## RbK2BiI6 (R3)
vdW-DF3-opt2 results
calculated maximum gap around the Fermi energy: 2.941 eV
calculated electronic gap between occupied and empty levels: 2.941 eV

## orthorhombic ordered Mg0.75Hg0.25S (Pmn2_1, orthorhombic), Bi atom occupying a Mg lattice site (BiMg) (site 2 of 2), on 1 of 12 sublattice sites
EV93 results
total spin magnetic moment of the cell: 0.993 Bohr magnetons
maximum atom-resolved spin moment: 0.381 Bohr magnetons

## hexagonal RbAuTe(11-20) surface (P6_3/mmc, hexagonal), 9.4 Å thin film
MGGAC results
ionization potential: 4.7 eV

## rhombohedral YMn3AlGa3O12 (R-3, rhombohedral)
HSE06 results
remark: not the ground state
ΔH_f: -2.3 eV per atom

## PdAu2Al6 (Immm), (001) surface, 19.0 Å film
HSE06 results
work function: 4.6 eV

## CrNi5 (P-62m), Al substituting for Ni (next to 3 Cr and 9 Ni), 1 in 30
r2SCAN+rVV10 results
remark: doubtful: it includes the strain energy of another functional's geometry
energy of substitution: -1.2 eV

## monoclinic Ag2CdSnSe4 (Pm, monoclinic)
r²SCAN results
a: 7.062 Å
unit-cell parameter b: 4.228 Å
lattice constant c: 7.574 Å

## A15 V3Sn, Pd atom occupying a Sn lattice site (Pd_{Sn}), on 1 of 8 sublattice sites
r2SCAN+rVV10 results
mean density of states in a window of roughly ±0.4 eV centred on E_F: 1.194 states/eV per atom

## orthorhombic Ta2MoN3 (Pmc2_1, orthorhombic), neutral vacancy on the N sublattice (VN) (next to 4 Mo and 1 Ta), supercell of 24 atoms
OFR2 results
mean density of states in a window of roughly ±0.4 eV centred on E_F: 0.325 states/eV per atom

## monoclinic Zn2Cr3O8(100) surface (C2/m, monoclinic), 14.2 Å thin film
rMS-RPBEl results
mean density of states in a window of roughly ±0.2 eV centred on E_F: 0.172 states/eV per atom
spin polarisation near the Fermi level: 100 %
maximum atom-resolved spin moment: 2.203 Bohr magnetons

## tetragonal Ti4Fe3Pd (P4/mmm, tetragonal)
SevenNet-0 (machine-learned potential) results
volume: 14 Å³ per atom

## hexagonal Ni3GaTe2 (P6_3/mmc, hexagonal), ultrathin sheet, 2-layer
rVV10 results
mean density of states in a window of roughly ±0.2 eV centred on E_F: 0.689 states/eV per atom